We ran optPBE-vdW on the CuPbF₄(010) surface (C2/m, no. 12) (t_film = 11.5 Å) and found that its ionization potential is 7.3 eV.

When a sheet of Sc2S2BrI (Pmm2) (1 layer) is calculated with HSE06+D3 (remark: doubtful), the ionization potential is 6.8 eV.